With DFT (PBE), we obtain for ZnCdHfGeO6 [R3] a formation enthalpy of -2.0 eV per atom.

With DFT (r2SCAN), we obtain for YSc2In2N5 [C2/m] a formation enthalpy of -1.2 eV per atom.

With DFT (PBE), we obtain for W2GeSi3 [Amm2] a formation enthalpy of -0.2 eV per atom.

With DFT (PBEsol), we obtain for In5N2As3 [R3m] a formation enthalpy of 0.1 eV per atom.

As measured, CaSi2 (R-3m) has a formation enthalpy of -151 kJ/mol (C12, 298 K). With PET-OMat-S (machine-learned potential), we obtain for 6R-CaSi2 [R-3m] a formation enthalpy of -0.4 eV per atom.

Calculations on TaReSi4 [C2/m] with PET-OMAD-S (machine-learned potential) yield a formation enthalpy of -0.5 eV per atom.

Calculations on Ti2Cu12AlNi [Fmm2] with DFT-LDA (remark: doubtful: it includes the strain energy of another functional's geometry) yield a formation enthalpy of -0.1 eV per atom.

With DFT-LDA, we obtain for Ni4SiGeO8 [F-43m] (remark: doubtful) a formation enthalpy of -1.5 eV per atom.